When neutral interstitial palladium in Pd<sub>3</sub>PtTe<sub>8</sub> (#12) (supercell size: 36 atoms, reference: pure elements) is calculated with PBEsol, the E<sub>f</sub> is 0.13 eV.
We ran PET-OMat-S (machine-learned potential) on a neutral vacant sulfur site in Sc<sub>3</sub>S<sub>2</sub> (#166) (in the scandium-rich limit, using a cell of 35 atoms) and found that its E<sub>f</sub> is 0.34 eV.
When gallium substituting for boron in AlB2-type vanadium diboride (#191) (1 in every 16 substituted) is calculated with r2SCAN+SOC, the density of states N(E) averaged over approximately E<sub>F</sub> ± 0.4 eV is 0.388 states/eV per atom.
When a lanthanum-for-barium substitution in Ba$_2$ThAg$_2$Se$_5$ (C2/m) (1/6 substitution) is calculated with r2SCAN, the substitution energy is 0.70 eV.
When Nb<sub>2</sub>Ba<sub>4</sub>O<sub>9</sub> (#176) is calculated with HSE06, the calculated widest gap in the density of states around E<sub>F</sub> is 5.219 eV and the calculated HOMO-LUMO gap is 5.219 eV.
We ran HSE06 on the (100) facet of SnPd<sub>2</sub>P (#62) (t<sub>film</sub> = 13.8 Å) and found that its calculated band gap is 0.00 eV.
When Zn<sub>2</sub>Rh<sub>2</sub>Y (#127) is calculated with MACE-MPA-0 (machine-learned potential), the c<sub>44</sub> is 50.63 GPa, the Poisson's ratio (Voigt–Reuss–Hill average) is 0.351, the v<sub>L</sub> (polycrystal) is 4.610 km/s, the polycrystalline transverse sound velocity is 2.209 km/s and the Debye temperature from elastic constants is 291.4 K.
When the (110) facet of Sn<sub>2</sub>InZr (#123) (t<sub>film</sub> = 10.9 Å) is calculated with r2SCAN, the mean nearest-neighbor separation is 3.001 Å, the separation of the film's two opposite outermost atomic planes is 8.727 Å and the shortest interatomic distance is 2.853 Å.
When the (001) facet of Bi<sub>2</sub>SnBa<sub>2</sub> (#71) (t<sub>film</sub> = 15.3 Å) is calculated with SevenNet-0 (machine-learned potential), the specific surface energy is 0.36 J/m^2.
We ran r2SCAN on Hf<sub>4</sub>SbAs (#63) and found that its E<sub>form</sub> is -0.60 eV/atom.
When a neutral vacant lanthanum site (12-fold site) in AuPd<sub>2</sub>La<sub>5</sub> (#140) (supercell size: 32 atoms, reference: pure elements) is calculated with HSE06 (remark: doubtful: it includes the strain energy of another functional's geometry), the E<sub>f</sub> is 1.22 eV.
We ran PBEsol on Al<sub>5</sub>Ni<sub>2</sub>TaTi<sub>2</sub> (#127) (remark: without LO-TO splitting) and found that its highest-frequency Γ mode without LO–TO splitting is 471 cm^-1.